BaRhSn₂ (Cmcm) by r2SCAN meta-GGA -> calculated band gap 0.00 eV